Computed values

formula	space group	theory	mean atomic volume [A^3/atom]
Co1 Fe2 Pd3	P4/mmm	PET-OMat-S (machine-learned potential)	13.6
Ni2 Si2 Ta1	Fmmm	SG4	12.6